compound; case; functional; remark; result
Si(100)-(2×1) slab fully Cl-capped at the dimers, one Cl per dimer atom; "etch step Cl2(g) → Cl (held as an anion, near the surface but with no covalent bond to it) + Cl (on a further Si and a further Si), with the surface's Si-Si parted (the first reaction of Cl2 near the Ge-Si back bond of (*Si)2(*SiCl)GeCl; Ge in place of the reacting Si atom), lateral cell area of 1.18 nm²"; r2SCAN+rVV10; -; "zero-point correction to the activation barrier from the adsorbed state 0.00 eV; zero-point energy correction to the transition-state energy, relative to the separated reactants 0.01 eV; zero-point energy correction to the pre-reaction adsorption energy 0.01 eV; zero-point contribution to the reaction energy, referenced to the separated reactants and taken to the product 0.03 eV"
α-cristobalite SiO2(101) surface with 4.9 single silanols/nm²; etch step (*O)3Si(CF3) + HF(g) + H2O(g) → (*O)2SiF(CF3) + *OH + H2O(g) (HF breaking the Si-O back bond, with H2O as the proton's relay), periodic slab with a lateral area of 1.63 nm²; r2SCAN+rVV10; the saddle may be that of another motion; "ZPE correction to the activation energy from the adsorbed state 0.02 eV; ZPE correction to the transition-state energy relative to the separated reactants 0.19 eV"